DFT results

| crystal | symmetry | case | theory | calculated band-gap energy [eV] | observed |
|---|---|---|---|---|---|
| tetragonal RuPt2Cd | #123 | - | LAK | 0.00 | - |
| orthorhombic Ca2SnO4 | #55 | -1.5% biaxial strain in the (001) plane | HISS | 5.51 | unstrained Ca2SnO4 (Pbam): band gap 5.05 eV |
| TiPdGe | F-43m | - | r²SCAN | 0.75 | - |
| hexagonal Li6AsBi | #187 | - | HSE | 0.75 | - |
| monoclinic Sc2B2O4SeS | #8 | - | HSE | 2.84 | - |
| monoclinic Sr2CuIn3 | #8 | - | r²SCAN | 0.00 | - |
| tetragonal PtNi4 | #87 | - | r²SCAN+rVV10 | 0.00 | - |
| Al7PAs6 | R3m | - | HSE | 2.06 | - |